Formula & Symmetry & Functional & Result \\
\hline
RbK2AsCl6 & R3 & r2SCAN+rVV10 & field gradient Vzz (Rb) 1.55 ×10²¹ V/m²; field gradient's asymmetry (Rb) 0.00; quadrupole coupling size (Rb) 5.01 MHz; highest NQR line (Rb) 2.50 MHz; field gradient Vzz (As) -0.33 ×10²¹ V/m²; field gradient's asymmetry (As) 0.00 \\
Sc₂RhB₆ & Pbam, No. 55 & r2SCAN & field gradient Vzz (Rh) -3.66 ×10²¹ V/m²; field gradient's asymmetry (Rh) 0.32 \\